Simulation summary

When spinel MgO4Ti2 ((111)-plane biaxial strain: -2.4%) is calculated with SOGGA, the D(E) averaged from about 0.4 eV below to about 0.4 eV above EF is 0.557 states/eV per atom, the E_strain is 10.77 meV per atom and the ⟨σ∥⟩ (tension positive) is -6.578 GPa.

We ran GFN1-xTB (tight binding) on Mo2SSe7Ti2 [P3m1] (remark: doubtful: it relaxed to a cell whose proportions differ from the given one's by over 8%) and found that its D(E) averaged from about 0.4 eV below to about 0.4 eV above EF is 0.619 states/eV per atom.

When Ti6MoCu [Cmmm] is calculated with r2SCAN+SOC, the D(E) averaged from about 0.4 eV below to about 0.4 eV above EF is 1.256 states/eV per atom and the energy relative to the ordered I4/mmm structure is 1.487 meV per atom.

We ran TASK on lanthanum hexaboride [Pm-3m] and found that its D(E) averaged from about 0.4 eV below to about 0.4 eV above EF is 0.120 states/eV per atom.

We ran MS-B86bl on HfO8TaTi2 [C2/m] ((001)-plane biaxial strain: +4.5%) and found that its D(E) averaged from about 0.4 eV below to about 0.4 eV above EF is 0.196 states/eV per atom, its spin polarization near EF is 93.37 % and its largest local spin magnetic moment μ_spin is 0.447 μB.

When Au8InSn2 [C2/m] ((001)-plane biaxial strain: -1.5%) is calculated with HISS, the D(E) averaged from about 0.4 eV below to about 0.4 eV above EF is 0.264 states/eV per atom.

When As4GaIn5P2 [P4mm] is calculated with MS0, the D(E) averaged from about 0.4 eV below to about 0.4 eV above EF is 0.464 states/eV per atom.

When Co3Ru2Si10 [R-3m] (at p = 10 GPa) is calculated with LAK, the D(E) averaged from about 0.4 eV below to about 0.4 eV above EF is 0.342 states/eV per atom.

We ran BEEF-vdW on Cr2N5TiW2 [P3m1] (P3m1 ordering, 10% unlike pairs) and found that its D(E) averaged from about 0.4 eV below to about 0.4 eV above EF is 0.610 states/eV per atom, its spin polarization near EF is 31.33 % and its largest local spin magnetic moment μ_spin is 1.252 μB.

When NiSiV [Pnma] ((010)-plane biaxial strain: -1%) is calculated with BLYP, the D(E) averaged from about 0.4 eV below to about 0.4 eV above EF is 0.800 states/eV per atom.

When Au9Cu2Fe [P4/mmm] (lattice fixed to that of FePt9Cu2) is calculated with r2SCAN, the D(E) averaged from about 0.4 eV below to about 0.4 eV above EF is 0.367 states/eV per atom, the spin polarization near EF is -39.93 % and the largest local spin magnetic moment μ_spin is 3.071 μB.

When Ca2ReRh3 [R-3m] is calculated with N12, the D(E) averaged from about 0.4 eV below to about 0.4 eV above EF is 0.635 states/eV per atom.